According to r2SCAN, Na4SiO4 in P-1 has a square root of the per-axis mean-square displacement (MSD) of Na at 0 K of 0.064 Å, a square root of the per-axis mean-square displacement (MSD) of Si at 0 K of 0.043 Å and a square root of the per-axis mean-square displacement (MSD) of O at 0 K of 0.060 Å.
According to r2SCAN, wurtzite beryllium telluride has a square root of the per-axis mean-square displacement (MSD) of Be at 0 K of 0.069 Å and a square root of the per-axis mean-square displacement (MSD) of Te at 0 K of 0.036 Å.
At the r²SCAN+rVV10 level, vacancy-ordered double perovskite Cs2PtCl6 in Fm-3m shows a square root of the per-axis mean-square displacement (MSD) of Cs at 0 K of 0.048 Å, a square root of the per-axis mean-square displacement (MSD) of Pt at 0 K of 0.035 Å and a square root of the per-axis mean-square displacement (MSD) of Cl at 0 K of 0.060 Å.
According to r2SCAN, weberite-type Sm3TaO7 in C222_1 has a square root of the per-axis mean-square displacement (MSD) of Sm at 0 K of 0.032 Å, a square root of the per-axis mean-square displacement (MSD) of Ta at 0 K of 0.027 Å and a square root of the per-axis mean-square displacement (MSD) of O at 0 K of 0.057 Å.
According to r2SCAN, Ag2CdO4 in I41/amd has a square root of the per-axis mean-square displacement (MSD) of Ag at 0 K of 0.037 Å, a square root of the per-axis mean-square displacement (MSD) of Cd at 0 K of 0.043 Å and a square root of the per-axis mean-square displacement (MSD) of O at 0 K of 0.059 Å.
According to r²SCAN+U, triclinic Mg4FeO5 (magnesium iron oxide) in P-1 has a square root of the per-axis mean-square displacement (MSD) of Mg at 0 K of 0.047 Å, a square root of the per-axis mean-square displacement (MSD) of Fe at 0 K of 0.039 Å and a square root of the per-axis mean-square displacement (MSD) of O at 0 K of 0.052 Å.
According to r2SCAN, trigonal LaRh2O6 (lanthanum rhodium oxide) in P-31m has a square root of the per-axis mean-square displacement (MSD) of La at 0 K of 0.038 Å, a square root of the per-axis mean-square displacement (MSD) of Rh at 0 K of 0.032 Å and a square root of the per-axis mean-square displacement (MSD) of O at 0 K of 0.058 Å.
At the r2SCAN level, rhombohedral Zn3GaCr8S16 (zinc gallium chromium sulfide) in R3m shows a square root of the per-axis mean-square displacement (MSD) of Zn at 0 K of 0.045 Å, a square root of the per-axis mean-square displacement (MSD) of Ga at 0 K of 0.041 Å, a square root of the per-axis mean-square displacement (MSD) of Cr at 0 K of 0.041 Å and a square root of the per-axis mean-square displacement (MSD) of S at 0 K of 0.047 Å.